DFT results

Q: What does r2SCAN give for the (111) surface of Al1 Ge1 Mn6 [C2/m]?
A: The electron work function is 4.2 eV.

Task: estimate the r2SCAN result for Fe1 Mn1 Sn4 [I422].
Answer: elongation ratio of the Wulff shape 1, equilibrium crystal shape (ECS) flatness 1.09, dominant facet family's share of the equilibrium crystal shape (ECS) area 42 %, mean specific surface energy of the Wulff polyhedron 0.734 J/m^2, nanoparticle formation energy (size 5 nm) 0.189 eV/atom and sphericity Ψ of the equilibrium particle shape 0.93

Task: estimate the r2SCAN result for BaV3O8 [P21/m].
Answer: elastic shear modulus 33 GPa and elastic modulus (E) 87 GPa

Task: estimate the r²SCAN+rVV10 result for Rb3 Se5 [P1].
Answer: cell volume per atom 35 Å^3/atom